First-principles data

| Formula | Symmetry | Case | Theory | Result |
|---|---|---|---|---|
| GaFe₂P | No. 4 | +3% biaxial strain in the (001) plane | GGA-PBEsol | longest Ga–X distance (X = first-shell neighbor) 2.881 Å; lattice strain perpendicular to the (001) planes -2.525 % |
| InGa2As3 | Imm2 | - | GGA-PBEsol | longest Ga–X distance (X = first-shell neighbor) 2.471 Å |
| GaAl5Sb3As3 | Pm | +0.5% uniaxial strain along [001] | GGA-PBEsol | longest Ga–X distance (X = first-shell neighbor) 2.621 Å; average strain perpendicular to the loading direction -0.108 % |
| ordered In₀.₅Ga₀.₅Se₀.₅Te₀.₅ | No. 46 | -1% biaxial strain in the (001) plane | GGA-PBEsol | longest Ga–X distance (X = first-shell neighbor) 2.649 Å; lattice strain perpendicular to the (001) planes 0.807 % |